DFT results

Q: What does rev-vdW-DF2 give for the dissociation of adsorbed N(CH₃)₂ into adsorbed CH₃NCH₂ and H on Ru(0001)?
A: The C-H separation at the saddle point for the dissociating bond is 1.50 Å, the abs(ν_imag) at the TS, rigid slab is 859 1/cm, the net Bader charge of the adsorbate at the transition state is -0.38 e and the ZPE correction to Ea,fwd is -0.13 eV.

Task: estimate the rev-vdW-DF2 result for CH₃NC(CH₃)NCH₂O* + O* → CH₃NC(CH₃)NCHO* + OH* on Cu(111).
Answer: C-H separation at the saddle point for the dissociating bond 1.32 Å, length of the forming H-O bond in the transition state 1.33 Å, abs(ν_imag) at the TS, rigid slab 1479 1/cm, net Bader charge of the adsorbate at the transition state -1.62 e and ZPE correction to Ea,fwd -0.15 eV